Calculated properties

According to revPBE, Al1 Fe2 Mo1 [Fm-3m] (with the lattice vectors of CrFe2Al) has a net spin moment of 0.2 Bohr magnetons per atom.
According to DFT (PBE), Cu3 Fe3 Sn2 [P-6m2] has a calculated E_g of 0.0 eV.
According to DFT (PBEsol), HfZrO4 [P21] (+3% biaxial strain in the (010) plane) has a longest Zr bond length in the first coordination shell of 2.353 angstrom and an out-of-plane strain normal to (010) of -1.688 %.
At the HSE06@PBE level, Cl3 Pb1 Rb1 [Pm-3m] (under 2 GPa) shows a calculated E_g of 1.8 eV.